Simulation summary

a (111)-oriented AlFe3Mn4 surface (Fmmm) was studied in r²SCAN, where its surface energy equals 1.92 J/m^2.
The (001) surface of BaPd2Sn (Pmmn) was studied in r²SCAN, where its surface energy equals 0.47 J/m^2.
a (100)-oriented langbeinite-type W3Mg2Cs2O12 surface was studied in r²SCAN, where its surface energy equals 0.49 J/m^2.
a (0001)-oriented 2H-MoTe2 surface was studied in r2SCAN+rVV10, where its surface energy equals 0.19 J/m^2.
Within r2SCAN+rVV10, the (10-11) surface of Tl4As2O7 (P-3m1) is found to have a surface energy of 0.40 J/m^2.
Within r2SCAN+rVV10, a (010)-oriented RbCOF3 surface (P21/c) is found to have a surface energy of 0.21 J/m^2.
Within r2SCAN+rVV10, a (101)-oriented ottemannite Sn2S3 surface (Pnma) is found to have a surface energy of 0.29 J/m^2.
a (111)-oriented Sr3SiO5 surface (P4/ncc) was studied in r²SCAN, where its surface energy equals 1.11 J/m^2.
Within r2SCAN+rVV10, a (01-12)-oriented As3Se2 surface (R-3m) (remark: perhaps lowered by a distortion) is found to have a surface energy of 0.27 J/m^2.
Within r2SCAN+rVV10, the (011) surface of As2S5 (Fdd2) (remark: may be polar) is found to have a surface energy of 0.14 J/m^2.
a (041)-oriented CuZr2Ge4 surface (Cmcm) was studied in r2SCAN+rVV10, where its surface energy equals 1.69 J/m^2.
a (100)-oriented YBiP2O8 surface (I-4m2) was studied in r²SCAN, where its surface energy equals 0.59 J/m^2.
Within r²SCAN, a (121)-oriented AlSmO3 perovskite surface is found to have a surface energy of 1.63 J/m^2.
a (112)-oriented Pd2MgCa2 surface (Immm) was studied in r²SCAN, where its surface energy equals 0.83 J/m^2.
The (10-11) surface of Ba2SrTeO6 (R-3) was studied in r²SCAN (remark: perhaps lowered by a distortion), where its surface energy equals 1.08 J/m^2.
Within r²SCAN, a (011)-oriented WTaKO6 surface (Ima2) (remark: may be polar) is found to have a surface energy of 0.91 J/m^2.